Task: estimate the DFT (r2SCAN) result for the (110) surface of Ag in Fm-3m (ending in half a plane of Ag over Ag).
Answer: surface energy 1.1 J/m2
Measurements on Ag (Fm-3m) find a mean surface energy of 1.13 J/m².